## GeSn (Sn content 9.375%)/HgZnSe (Hg content 18.75%) on GaAs(110)
HSE06 + spin-orbit coupling results
remark: this method failed a lab check: barrier for electrons
conduction band discontinuity ΔE_c (positive if higher in Hg0.1875Zn0.8125Se): -0.0449 eV

## monolayer WSe2 on a Cu3Au (111) electrode
r²SCAN+rVV10 with HSE06 band edges results
remark: this method failed a lab check: a barrier's change between two contacts, against spectra
Schottky barrier to the conduction band: 0.729 eV
Schottky barrier to the valence band: 1.02 eV

## BaO (100) (Fm-3m)/CaF2 (111) (Fm-3m) heterostructure
r²SCAN+rVV10 with HSE06 band edges results
valence band discontinuity ΔE_v (positive if higher in BaO): 4.70 eV
conduction band discontinuity ΔE_c (positive if higher in BaO): -1.57 eV

## R-3m MgAl2Se4(0001) on R-3m RbTbS2(10-14), fit 2
r²SCAN+rVV10 results
work of separation (WoS): 0.235 J m⁻²
shortest interfacial contact distance: 3.52 Å
interface dipole: 0.105 eV

## I4/mmm In(101) on Pnma CoB(210), fit 2
r²SCAN+rVV10 results
work of separation (WoS): 2.18 J m⁻²
shortest interfacial contact distance: 2.38 Å
contact potential: -1.38 eV

## Ce(111) on TiN(110) (rock salt structure)
r²SCAN+rVV10 results
interfacial cleavage energy: 3.43 J m⁻²
interfacial work of adhesion (bounded above by 2γ of the metal): 2.87 J m⁻²
equilibrium contact angle: 0 °
metal–substrate distance: 2.24 Å

## CaS (100) (Fm-3m)/Sb2AsS2 (20-1) (C2/m) heterostructure
r²SCAN+rVV10 with HSE06 band edges results
valence band discontinuity ΔE_v (positive if higher in CaS): -1.40 eV
conduction band discontinuity ΔE_c (positive if higher in CaS): 1.39 eV

## CaMg2Bi2 (10-11) (P-3m1)/K2Se (110) (Fm-3m) heterostructure, lattice match 2
r²SCAN+rVV10 with HSE06 band edges results
valence band discontinuity ΔE_v (positive if higher in CaMg2Bi2): 2.33 eV
conduction band discontinuity ΔE_c (positive if higher in CaMg2Bi2): -0.0606 eV